Crystal & Symmetry & System & Functional & Remark & Isotropic ⁶⁹Ga hyperfine coupling a [MHz] & Axial ⁶⁹Ga hyperfine coupling b (A∥ = a + 2b) [MHz] \\
\hline
wurtzite GaN & P63mc & Sn on Ga's site next to interstitial H, charge +1, spin 1/2, about Cs symmetry, nucleus: Ga with 4 N at 1.93 to 1.97 Å, 3.2 Å from the atom with the most spin & DFT-HSE06 & this charge is never the stable one; the isotropic part lacks core polarization & -13.4 & -0.68 \\
β-Ga2O3 & C2/m & F on O's site next to Fe on Ga's site, charge +1, spin 5/2, on the O site with 3 Ga at a mean 1.91 Å and the Ga site with 6 O at a mean 2.00 Å, about C1 symmetry, nucleus: Ga with 4 O at 1.83 to 1.86 Å, 3.35 Å from the atom with the most spin & PBEsol on HSE06 geometries & the isotropic part lacks core polarization & 11.2 & 1.05 \\